First-principles data

PBE0-D3(BJ)/SMD//B3LYP-D4 gives the aqueous cleavage of the Ga-O bond of Ga(OH)2(H2O)-OGa(OH)2(H2O) (a cluster model of Ga2O3) by HF2⁻ with NH4⁺ (3 further explicit waters, etchant at 1 mol/L, its parts already together, a path on which the metal first binds the new group) (remark: this method missed its lab check; the metal has fewer neighbors than in many solids, so may react far more easily than its film; the metal may hold too few waters; ωB97M-V's barriers on metals are below measured ones; forms with a further bridge, which can be much lower, were left out) a ΔG‡(25 °C, largest rise from reactants or any earlier minimum) of 30.8 kJ mol⁻¹ and a log10 k (Eyring, per bond, k in s⁻¹, 25 °C, 1 M preassociated etchant) of 7.4.

ωB97M-V/SMD//B3LYP-D4 predicts that aqueous Si–N bond cleavage in Si(NH₂)₃-NHSi(OH)₃ (Si3N4 cluster model) by H2O with the assistance of H₃PO₄ (3 added explicit waters, c(etchant) = 1 mol/L, along the associative path) (remark: this method missed its lab check; probably overstates the barrier, as another protonated group would leave first; another path, with a much lower barrier, may be taken instead; ωB97M-V's Si-N barriers are far below those from measured etch rates) has a Gibbs free energy of activation ΔG‡ at 25 °C for the greatest climb from the reactants or any previously reached minimum (whether or not on the path) of 86.9 kJ mol⁻¹ and a log10 of the reaction rate per bond in 1/s from the Eyring equation at 25 °C with 1 M etchant of -2.4.

ωB97M-V/C-PCM//B3LYP-D4 gives the Si(NHSiH₃)₂(OH)-NHSiH₃ + H2O reaction in aqueous solution (H₂PO₄⁻-assisted Si–N cleavage, silicon nitride cluster model) (3 additional explicit waters, etchant concentration 1 mol/L, associative mechanism, alternative to the lowest-energy path located) (remark: this method missed its lab check; ωB97M-V's Si-N barriers are far below those from measured etch rates) a ΔG‡(25 °C, largest rise from reactants or any earlier minimum) of 76.7 kJ mol⁻¹.

ωB97M-V/SMD//B3LYP-D4 gives the aqueous cleavage of the Al-O bond of [Al(H2O)5-OH2]³⁺ by water (+3 explicit H2O, pure H2O, H2O exchange) (remark: this method missed its lab check; continuum solvation is poor at so high a charge; ωB97M-V's barriers on metals are below measured ones) a ΔG‡(25 °C, largest rise from reactants or any earlier minimum) of 58.8 kJ mol⁻¹ and a log10 of the per-bond transition state theory rate in s⁻¹ at 25 °C in pure H2O of 2.5.

r2SCAN-D4/SMD//B3LYP-D4 predicts that the aqueous cleavage of the Si-Ge bond of Si(OSiH3)2(GeH3)-GeH3 (a cluster model of SiGe under its native oxide) by OH⁻ (3 further explicit waters, etchant at 1 mol/L, associative path) (remark: this method missed its lab check; ωB97M-V's barriers for Ge and SiGe are far above those from measured etch rates) has a ΔG‡(25 °C, largest rise from reactants or any earlier minimum) of 32.9 kJ mol⁻¹ and a log10 of the reaction rate per bond in 1/s from the Eyring equation at 25 °C with 1 M etchant of 7.0.

r2SCAN-D4/SMD//B3LYP-D4 predicts that the splitting of the silicon model compound Si(SiH₃)F₂-SiH₃ at the Si-Si bond by HF in water (2 added explicit waters, c(etchant) = 1 mol/L, along the associative path) (remark: this method missed its lab check) has a ΔG‡(25 °C, largest rise from reactants or any earlier minimum) of 79.6 kJ mol⁻¹ and a log10 of the reaction rate per bond in 1/s from the Eyring equation at 25 °C with 1 M etchant of -1.2.

r2SCAN-D4/SMD//B3LYP-D4 predicts that the aqueous cleavage of the Si-As bond of SiH2(OH)-AsH2 (a cluster model of arsenic-doped silicon) by HF (3 added explicit waters, c(etchant) = 1 mol/L, along the associative path) (remark: this method missed its lab check) has a ΔG‡(25 °C, largest rise from reactants or any earlier minimum) of 48.3 kJ mol⁻¹ and a log10 of the reaction rate per bond in 1/s from the Eyring equation at 25 °C with 1 M etchant of 4.3.

PBE0-D3(BJ)/SMD//B3LYP-D4 predicts that aqueous-phase Si–O bond cleavage by H2O in a Si(OSiH₃)₂(CH₃)-OSiH₃ cluster model of low-k organosilicate glass (model with 3 extra explicit waters, reacting associatively in pure water) (remark: this method missed its lab check) has a ΔG‡(25 °C, largest rise from reactants or any earlier minimum) of 110.1 kJ mol⁻¹ and a log10 of the per-bond transition state theory rate in s⁻¹ at 25 °C in pure H2O of -6.5.

ωB97M-V/C-PCM//B3LYP-D4 gives the aqueous cleavage of the Si-O bond of Si(OH)2F-OSi(OH)3 (a cluster model of SiO2) by HF (3 further explicit waters, etchant at 1 mol/L, associative path) (remark: this method missed its lab check) a ΔG‡(25 °C, largest rise from reactants or any earlier minimum) of 40.2 kJ mol⁻¹ and a log10 of the reaction rate per bond in 1/s from the Eyring equation at 25 °C with 1 M etchant of 5.8.

DLPNO-CCSD(T)/CBS//B3LYP-D4 plus ωB97M-V/SMD solvation gives the aqueous cleavage of the Si-Si bond of SiH2(SiH3)-SiH3 (a cluster model of silicon) by F⁻ (1 further explicit water, etchant at 1 mol/L, associative path) (remark: this method missed its lab check; rough, as its top isn't a saddle; with so few waters the separated reactants lie too high, so the etchant seems too reactive) a ΔG‡(25 °C, largest rise from reactants or any earlier minimum) of 63.9 kJ mol⁻¹ and a log10 of the reaction rate per bond in 1/s from the Eyring equation at 25 °C with 1 M etchant of 1.6.

r2SCAN-D4/SMD//B3LYP-D4 predicts that cleavage of the Ge–O bond by the oxygen atom of NH₂OH in a Ge(OH)₃-OGe(OH)₃ cluster representing GeO₂ in water (3 added explicit waters, c(etchant) = 1 mol/L, along the associative path) (remark: this method missed its lab check) has a ΔG‡(25 °C, largest rise from reactants or any earlier minimum) of 47.3 kJ mol⁻¹ and a log10 of the reaction rate per bond in 1/s from the Eyring equation at 25 °C with 1 M etchant of 4.5.

ωB97M-V/C-PCM//B3LYP-D4 gives HF₂⁻ attack on a SiH₂F-GeH₃ cluster representing SiGe with Si–Ge bond rupture in aqueous medium (3 added explicit waters, c(etchant) = 1 mol/L, along the associative path) (remark: this method missed its lab check; ωB97M-V's barriers for Ge and SiGe are far above those from measured etch rates) a ΔG‡(25 °C, largest rise from reactants or any earlier minimum) of 43.3 kJ mol⁻¹ and a log10 of the reaction rate per bond in 1/s from the Eyring equation at 25 °C with 1 M etchant of 5.2.

ωB97M-V/SMD//B3LYP-D4 gives NH₃-mediated Si–N bond cleavage in the Si(OH)₃-NHSiH₃ cluster model of SiN_x in water (3 added explicit waters, c(etchant) = 1 mol/L, along the associative path) (remark: this method missed its lab check; ωB97M-V's Si-N barriers are far below those from measured etch rates) a ΔG‡(25 °C, largest rise from reactants or any earlier minimum) of 80.8 kJ mol⁻¹, a log10 of the reaction rate per bond in 1/s from the Eyring equation at 25 °C with 1 M etchant of -1.4 and a dilute-limit log k at 25 °C (k = second-order Eyring rate constant per bond in M⁻¹ s⁻¹) of -1.4.

r2SCAN-D4/SMD//B3LYP-D4 predicts that silicon nitride Si-N scission by OH⁻ with N(CH₃)₄⁺ (aqueous, cluster model Si(NH₂)₂F-NHSiH₃) (3 more waters included explicitly, 1 mol dm⁻³ etchant with its components already associated, proceeds associatively) (remark: this method missed its lab check; probably overstates the barrier, as another protonated group would leave first; ωB97M-V's Si-N barriers are far below those from measured etch rates) has a Gibbs free energy of activation ΔG‡ at 25 °C for the greatest climb from the reactants or any previously reached minimum (whether or not on the path) of 50.5 kJ mol⁻¹ and a log10 k (Eyring, per bond, k in s⁻¹, 25 °C, 1 M preassociated etchant) of 3.9.

ωB97M-V/C-PCM//B3LYP-D4 gives the aqueous reaction in which the HO₂⁻ anion oxidizes the germanium–silicon bond of the SiGe model cluster Ge(SiH₃)(OH)₂-SiH₃ (no further explicit waters, etchant at 1 mol/L, an alternative to the lowest path found, multistep oxidation) (remark: this method missed its lab check; with so few waters the separated reactants lie too high, so the etchant seems too reactive; ωB97M-V's barriers for Ge and SiGe are far above those from measured etch rates) a ΔG‡(25 °C, largest rise from reactants or any earlier minimum) of 42.8 kJ mol⁻¹.

PBE0-D3(BJ)/SMD//B3LYP-D4 gives HF₂⁻ attack on a WO₂(OH)-OWO₂OH cluster representing WO₃ with W–O bond rupture in aqueous medium (with 3 more explicit water molecules and 1 mol dm⁻³ etchant, entering group attaches to the metal first, not the most favourable route found) (remark: this method missed its lab check; the metal has fewer neighbors than in many solids, so may react far more easily than its film; the metal may hold too few waters; ωB97M-V's barriers on metals are below measured ones; forms with a further bridge, which can be much lower, were left out) a ΔG‡(25 °C, largest rise from reactants or any earlier minimum) of 40.4 kJ mol⁻¹.